First-principles data

At the r2SCAN+rVV10 level, a Pbcn Hf0.5Zr0.5O2 (100) slab in vacuum (4 cation layers) (Miller indices referred to a 4.9 × 5.7 × 5.2 Å cell, alternating Hf and Zr planes, clean surface) (remark: this method missed its lab check) shows an expansion (+) or contraction (−) of the 1–2 cation layer spacing relative to bulk (numbering starts at the outermost layer, both faces averaged) of -1.0 % and an expansion (+) or contraction (−) of the 2–3 cation layer spacing relative to bulk (numbering starts at the outermost layer, both faces averaged) of 0.6 %.

At the r2SCAN+rVV10 level, a vacuum-separated ZrO2 (111) slab containing 5 cation layers and constructed from the monoclinic structure (space group P21/c) (in-plane lattice constants optimized, areas taken before relaxation, unpassivated) (remark: this method missed its lab check) shows an expansion (+) or contraction (−) of the 1–2 cation layer spacing relative to bulk (numbering starts at the outermost layer, both faces averaged) of 0.7 % and an expansion (+) or contraction (−) of the 2–3 cation layer spacing relative to bulk (numbering starts at the outermost layer, both faces averaged) of 1.5 %.

At the r2SCAN+rVV10 level, an unsupported 6-cation-layer HfO2 (001) slab cleaved from the tetragonal P42/nmc phase (Miller indices referred to a 3.6 × 3.6 × 5.2 Å cell, 2 H2O adsorbed per 25 Å² surface cell on each side) (remark: not checked against measurements; the film left that phase as it relaxed, and what it became depends on the search; sensitive to the arrangement of H) shows a cation interlayer relaxation Δd_1,2 vs. bulk (counted from the higher-E_vac surface) of 3.1 %, a cation interlayer relaxation Δd_2,3 vs. bulk (counted from the higher-E_vac surface) of 2.8 %, a cation interlayer relaxation Δd_3,4 vs. bulk (counted from the higher-E_vac surface) of 2.8 %, a cation interlayer relaxation Δd_4,5 vs. bulk (counted from the higher-E_vac surface) of 2.9 % and a cation interlayer relaxation Δd_5,6 vs. bulk (counted from the higher-E_vac surface) of 3.1 %.